Simulation summary

compound	space group	case	lab value	theory	remark	result
ordered TaAs0.5P0.5	Imm2, orthorhombic	-	-	PBE+SOC	-	density of states within about 0.2 eV of the Fermi level 0.122 states/eV per atom
cubic lanthanum titanium trioxide	-	pressurized to 4 GPa	-	SCAN	-	density of states within about 0.2 eV of the Fermi level 0.384 states/eV per atom
NdS	Fm-3m	-	-	AM05+SOC	-	density of states within about 0.2 eV of the Fermi level 4.736 states/eV per atom; mean Fermi velocity 0.558 10⁵ m/s; largest spin moment on one atom 3.334 μB
AsGa3Sb2	P3m1, trigonal	-	-	DFT-PBE	-	density of states within about 0.2 eV of the Fermi level 0.031 states/eV per atom
L12 In3Sc	-	-	-	AM05	-	density of states within about 0.2 eV of the Fermi level 0.494 states/eV per atom; shear modulus (Hill average) 28.29 GPa; Young's modulus (Hill average) 73.99 GPa; elastic constant C11 102.1 GPa; elastic constant C12 45.11 GPa; elastic constant C44 28.15 GPa
hcp Ru	P63/mmc	+1.5% biaxial strain in the (10-10) plane	-	DFT-PBE	-	density of states within about 0.2 eV of the Fermi level 0.848 states/eV per atom; mean Fermi velocity 6.460 10⁵ m/s; mean in-plane stress, positive in tension 9.210 GPa
Al3AuHf2	R-3m, rhombohedral	-1.2% biaxial strain parallel to (11-20)	-	DFT (LDA)	-	density of states within about 0.2 eV of the Fermi level 0.685 states/eV per atom; energy relative to the unstrained cell 4.937 meV/atom; mean in-plane stress, positive in tension -4.032 GPa
alpha-tantalum hemicarbide	P-3m1, trigonal	ε_biax = +2% in the (0001) plane, all other strains zero	-	DFT-PBE	-	density of states within about 0.2 eV of the Fermi level 0.255 states/eV per atom; mean Fermi velocity 4.086 10⁵ m/s; energy relative to the unstrained cell 21.14 meV/atom; mean in-plane stress, positive in tension 11.63 GPa
Hf2N5W3	R-3m, rhombohedral	-	-	RPBE	-	density of states within about 0.2 eV of the Fermi level 0.490 states/eV per atom
HfS4W	C2/m, monoclinic	in the HfZrS4 lattice	-	rev-vdW-DF2	-	density of states within about 0.2 eV of the Fermi level 0.735 states/eV per atom
CoNiGeSi	P4mm	+1.5% biaxial strain in the (100) plane	-	DFT-PBEsol	-	density of states within about 0.2 eV of the Fermi level 0.515 states/eV per atom; mean Fermi velocity 3.240 10⁵ m/s; energy relative to the unstrained cell 2.056 meV/atom; mean in-plane stress, positive in tension 1.890 GPa
fcc platinum	-	-	plasma energy 5.15 eV (fcc, optical)	DFT-PBE	-	density of states within about 0.2 eV of the Fermi level 1.895 states/eV per atom; mean Fermi velocity 4.094 10⁵ m/s; Drude plasma energy (mean over directions) 8.474 eV; resistivity times mean free path, ρλ (mean over directions) 3.601 10⁻¹⁶ Ω m²
MoS4Zr	P-6m2, hexagonal	-	-	r²SCAN+rVV10	doubtful	density of states within about 0.2 eV of the Fermi level 0.149 states/eV per atom
MoNbSe4	P-6m2, hexagonal	-	-	optB88-vdW	-	density of states within about 0.2 eV of the Fermi level 0.486 states/eV per atom
NbZrN2	P4/mmm	on the lattice of HfZrN2	-	rev-vdW-DF2	doubtful: the k-mesh, or the interpolation on it, may be too coarse	density of states within about 0.2 eV of the Fermi level 0.476 states/eV per atom; mean Fermi velocity 7.790 10⁵ m/s
CuMo	P-6m2, hexagonal	-	-	DFT-PBE	-	density of states within about 0.2 eV of the Fermi level 0.709 states/eV per atom; mean Fermi velocity 5.762 10⁵ m/s
beta1-NiZn	P4/mmm, tetragonal	[100] axis strained uniaxially by -1.5%	-	DFT (LDA)	-	density of states within about 0.2 eV of the Fermi level 0.304 states/eV per atom
ReS2TaTe2	P-6m2, hexagonal	-	-	r²SCAN+D3(BJ)	-	density of states within about 0.2 eV of the Fermi level 0.732 states/eV per atom
Ti2NiCu	P21/m	-0.75% uniaxial strain along [001]	-	DFT-r2SCAN	-	density of states within about 0.2 eV of the Fermi level 0.631 states/eV per atom
MoO5W	I4mm, tetragonal	-	-	revTPSS	-	density of states within about 0.2 eV of the Fermi level 0.392 states/eV per atom
Ba2O6RuV	P4/mmm, tetragonal	[110] axis strained by +2%, remaining dimensions unchanged	-	DFT-PBE	-	density of states within about 0.2 eV of the Fermi level 0.338 states/eV per atom; largest spin moment on one atom 1.005 μB; energy relative to the unstrained cell 4.225 meV/atom; uniaxial stress, positive in tension 5.392 GPa
Pt2ZnSn	F-43m	-	-	rev-vdW-DF2	-	density of states within about 0.2 eV of the Fermi level 0.500 states/eV per atom; mean Fermi velocity 6.717 10⁵ m/s
ordered Ta0.5Nb0.5C	P3m1, trigonal	in the TaNbN2 lattice	-	DFT-r2SCAN	-	density of states within about 0.2 eV of the Fermi level 0.617 states/eV per atom; mean Fermi velocity 4.160 10⁵ m/s
C2Ge2HfSi3	P3m1, trigonal	-	-	DFT-PBEsol	-	density of states within about 0.2 eV of the Fermi level 0.293 states/eV per atom